r2SCAN+rVV10 run on LaHfTaW₂MoS₁₀ (space group P2₁/m), (010) surface plane finished: depth of the valence band maximum below the vacuum level in semilocal DFT = 2.65 eV, E_vac − E_CBM (semilocal DFT) = 1.90 eV
r2SCAN+rVV10 run on NaCaSn₃GeAs₄ (space group Pm) finished: K0 = 49 GPa
r²SCAN run on Pb2InTe2I (space group Cmcm) finished: atomic volume = 36.3 Å³/atom
r2SCAN+rVV10 run on PbO (space group Cmcm) finished: magnetic moment per atom = 0.00 μB/atom
r2SCAN+rVV10 run on CaLaTe₂ (space group P4/mmm), face: (0 0 1) (remark: 100% if the elements aren't told apart) finished: Wulff area ratio A_{hkl}/A_total for the dominant form = 67 %
r²SCAN run on CuV₂O₅ (space group P-1), interstitial He atom finished: binding energy Eb of one inserted He atom = -0.32 eV, lattice volume expansion due to a single helium interstitial = 0.5 Å³, change in total magnetic moment of the cell on adding one He atom = 0.00 μ_B
r2SCAN+U run on La₁₀Mg₅Ga₂Ge₃O₂₉ (space group P1) finished: atomic volume = 12.1 Å³/atom
r2SCAN+U run on HgMnTeO₆ (space group P-31c), (0001) surface plane finished: Ead of H₂O on a metal(loid) cation = -1.11 eV, Ead of NH₃ on a metal(loid) cation = -1.63 eV, relative energy of adsorption ΔEad(H₂O) − ΔEad(NH₃) at a surface metal or metalloid ion = 0.52 eV
r²SCAN run on AcAs (space group Fm-3m) finished: atomic volume = 33.4 Å³/atom
r²SCAN run on RuAsP (space group P2₁2₁2₁), (102) surface plane (remark: on (102), nearest to P and Ru) finished: r2SCAN dissociative adsorption energy of H₂ (adjacent fragments) = -0.38 eV
r²SCAN run on Ca4LaPd15 (space group P4/mmm) finished: atomic volume = 17.4 Å³/atom
r2SCANh run on AgMg₂GaS₄ (space group I-42m) finished: calculated electronic band gap = 3.30 eV
HSE06 run on Zn2Ni3O8 (space group C2/m) finished: atomic volume = 9.7 Å³/atom
r²SCAN run on Hg₄Hf₅N₄ (space group P-3m1) finished: ΔHf = -1.16 eV/atom
band alignment (HSE06, as a correction to r2SCAN) run on α-LaB₃O₆, (001) surface plane, against: Si finished: HSE06 conduction-band discontinuity Ec − Ec(Si) = 4.00 eV, HSE06 hole injection barrier from silicon = 2.26 eV, lower of the electron and hole barrier heights from silicon calculated with HSE06 = 2.26 eV
r²SCAN run on La₈LuSc₇SbAsSe₁₂S₈Br₂ (space group P1), neutral Br-site vacancy, Br-rich conditions finished: formation enthalpy = 3.72 eV